Simulation summary

Calculations on Zr2TiS2Se4 (C2/m) with rVV10 yield a Hill shear modulus of 23.01 GPa, an E_Hill of 57.12 GPa, a highest Γ-point phonon frequency of the simulation cell of 302.5 cm-1 and a ν_VRH of 0.241.
With PET-OMAD-S+D3(BJ) (machine-learned potential), we obtain for ZnCdHg2Te4 (P-42m) a Hill shear modulus of 13.64 GPa, an E_Hill of 37.31 GPa, a second-order elastic constant C11 of 57.73 GPa, a second-order elastic constant C12 of 41.89 GPa, a second-order elastic constant C13 of 42.09 GPa and a second-order elastic constant C33 of 56.46 GPa.
With PBEsol, we obtain for AgSbAs2 (I-42d) a Hill shear modulus of 17.20 GPa, an E_Hill of 47.07 GPa, a second-order elastic constant C11 of 73.34 GPa, a second-order elastic constant C12 of 54.66 GPa, a second-order elastic constant C13 of 51.18 GPa and a second-order elastic constant C33 of 74.47 GPa.
Calculations on CuSc2ZrO (P4/mmm) with MACE-MPA-0 (machine-learned potential) yield a Hill shear modulus of 53.82 GPa, an E_Hill of 138.6 GPa, a second-order elastic constant C11 of 164.8 GPa, a second-order elastic constant C12 of 77.19 GPa, a second-order elastic constant C13 of 77.61 GPa and a second-order elastic constant C33 of 186.1 GPa.
Calculations on PdAs2 (C2/c) with PET-MAD-S 1.6 (machine-learned potential) yield a Hill shear modulus of 38.33 GPa, an E_Hill of 99.42 GPa, a ν_VRH of 0.297, a longitudinal acoustic velocity (polycrystalline average) of 4.335 km/s, a shear sound speed (polycrystalline) of 2.330 km/s and a Debye temperature derived from elastic moduli of 284.9 K.
With EAM (force field), we obtain for WMo8 (I4/mmm) a Hill shear modulus of 126.9 GPa, an E_Hill of 329.9 GPa, a second-order elastic constant C11 of 464.1 GPa, a second-order elastic constant C12 of 179.7 GPa, a second-order elastic constant C13 of 179.7 GPa and a second-order elastic constant C33 of 464.1 GPa.
Calculations on Ti3HfCN3 (P4/mmm) with SevenNet-l3i5 (machine-learned potential) yield a Hill shear modulus of 152.4 GPa, an E_Hill of 384.2 GPa, a second-order elastic constant C11 of 528.8 GPa, a second-order elastic constant C12 of 145.3 GPa, a second-order elastic constant C13 of 144.0 GPa and a second-order elastic constant C33 of 482.6 GPa.
Calculations on CoIr3Sb4Te4 (R3) with SevenNet-0 (machine-learned potential) yield a Hill shear modulus of 33.24 GPa, an E_Hill of 90.92 GPa, a highest Γ-point phonon frequency of the simulation cell of 162.4 cm-1, a mixing enthalpy with respect to P213 IrSbTe and P213 CoSbTe of -4.845 meV/atom, a ν_VRH of 0.367 and a longitudinal acoustic velocity (polycrystalline average) of 3.962 km/s.
Calculations on In2S2Te (I41md) with PET-OMAD-S (machine-learned potential) yield a Hill shear modulus of 11.03 GPa, an E_Hill of 27.49 GPa, a second-order elastic constant C11 of 46.64 GPa, a second-order elastic constant C12 of 2.39 GPa, a second-order elastic constant C13 of 9.71 GPa and a second-order elastic constant C33 of 27.72 GPa.
With MACE-MPA-0 (machine-learned potential), we obtain for Mg5VO6 (C2/m) a Hill shear modulus of 96.76 GPa, an E_Hill of 237.6 GPa, a ν_VRH of 0.228, a longitudinal acoustic velocity (polycrystalline average) of 8.585 km/s, a shear sound speed (polycrystalline) of 5.096 km/s and a Debye temperature derived from elastic moduli of 780.6 K.
Calculations on Sr2AuO2Cl (R-3m) with PBEsol yield a Hill shear modulus of 18.03 GPa, an E_Hill of 48.72 GPa, a second-order elastic constant C11 of 85.95 GPa, a second-order elastic constant C12 of 47.55 GPa and a second-order elastic constant C13 of 35.28 GPa.
With SevenNet-0 (machine-learned potential), we obtain for ordered CoSn0.25Ge1.75 (P-43m) a Hill shear modulus of 11.78 GPa, an E_Hill of 34.11 GPa, a highest Γ-point phonon frequency of the simulation cell of 220.1 cm-1, a mixing enthalpy with respect to Fm-3m CoSn2 and Fm-3m CoGe2 of 17.11 meV/atom, a ν_VRH of 0.448 and a longitudinal acoustic velocity (polycrystalline average) of 4.068 km/s.
With PBEsol, we obtain for Cd4SbAsCl2 (I-4) a Hill shear modulus of 6.67 GPa, an E_Hill of 18.73 GPa, a second-order elastic constant C11 of 33.07 GPa, a second-order elastic constant C12 of 30.85 GPa and a second-order elastic constant C13 of 29.05 GPa.
Calculations on InGa2Sb2P (Cmc21) with PBEsol yield a Hill shear modulus of 29.86 GPa, an E_Hill of 75.88 GPa, a highest Γ-point phonon frequency of the simulation cell of 341.5 cm-1, a mixing enthalpy with respect to Cmc21 InGa2P3 and Cmc21 InGa2Sb3 of 36.97 meV/atom, a ν_VRH of 0.270 and an estimated Vickers hardness (empirical correlation) of 4.509 GPa.
With PET-OMat-S (machine-learned potential), we obtain for NaRhTe2 (R3m) a Hill shear modulus of 11.87 GPa, an E_Hill of 32.29 GPa, a second-order elastic constant C11 of 82.40 GPa, a second-order elastic constant C12 of 40.61 GPa, a second-order elastic constant C13 of 27.47 GPa and a second-order elastic constant C33 of 34.79 GPa.
Calculations on BaPb3Se4 (Cmmm) with PBEsol yield a Hill shear modulus of 25.33 GPa, an E_Hill of 64.96 GPa, a ν_VRH of 0.282, a longitudinal acoustic velocity (polycrystalline average) of 3.354 km/s and a shear sound speed (polycrystalline) of 1.848 km/s.
With EAM (force field), we obtain for Ta2Fe3Ni (R-3m) a Hill shear modulus of 86.93 GPa, an E_Hill of 229.3 GPa, a second-order elastic constant C11 of 323.6 GPa, a second-order elastic constant C12 of 148.0 GPa, a second-order elastic constant C13 of 152.6 GPa and a second-order elastic constant C33 of 347.2 GPa.
Calculations on HgCd3S2Te2 (P3m1) with PBEsol yield a Hill shear modulus of 13.94 GPa, an E_Hill of 38.17 GPa, a second-order elastic constant C11 of 67.81 GPa, a second-order elastic constant C12 of 40.73 GPa, a second-order elastic constant C13 of 34.58 GPa and a second-order elastic constant C33 of 80.55 GPa.
Calculations on NaLiAg2Sr2S4 (Cm) with PET-OMat-S (machine-learned potential) yield a Hill shear modulus of 25.79 GPa, an E_Hill of 65.49 GPa, a highest Γ-point phonon frequency of the simulation cell of 292.2 cm-1, a mixing enthalpy with respect to Cm NaLi3Sr2S4 and Cm NaAg3Sr2S4 of -11.08 meV/atom, a ν_VRH of 0.269 and a longitudinal acoustic velocity (polycrystalline average) of 4.507 km/s.
Calculations on NaLaAuSb (F-43m) with PBEsol yield a Hill shear modulus of 20.84 GPa, an E_Hill of 55.37 GPa, a second-order elastic constant C11 of 85.75 GPa, a second-order elastic constant C12 of 37.73 GPa and a second-order elastic constant C44 of 18.96 GPa.
Calculations on Pb4Se3S5 (Cm) with PET-OMat-S (machine-learned potential) yield a Hill shear modulus of 13.39 GPa, an E_Hill of 34.39 GPa, a highest Γ-point phonon frequency of the simulation cell of 247.9 cm-1, a mixing enthalpy with respect to Fd-3m PbS2 and Fd-3m PbSe2 of 1.343 meV/atom, a ν_VRH of 0.284 and a longitudinal acoustic velocity (polycrystalline average) of 2.721 km/s.
With PBEsol, we obtain for ZnIn2ZrN4 (I-4) a Hill shear modulus of 47.39 GPa, an E_Hill of 128.1 GPa, a second-order elastic constant C11 of 183.5 GPa, a second-order elastic constant C12 of 126.5 GPa and a second-order elastic constant C13 of 125.1 GPa.
With PET-OMat-S (machine-learned potential), we obtain for Nb4Cu (Fmmm) a Hill shear modulus of 40.85 GPa, an E_Hill of 113.1 GPa, a ν_VRH of 0.384, a longitudinal acoustic velocity (polycrystalline average) of 5.079 km/s, a shear sound speed (polycrystalline) of 2.203 km/s and a Debye temperature derived from elastic moduli of 287.2 K.
With MACE-MPA-0 (machine-learned potential), we obtain for ZrCu2Al (P63/mmc) a Hill shear modulus of 61.39 GPa, an E_Hill of 158.9 GPa, a second-order elastic constant C11 of 210.7 GPa, a second-order elastic constant C12 of 97.28 GPa, a second-order elastic constant C13 of 79.63 GPa and a second-order elastic constant C33 of 224.2 GPa.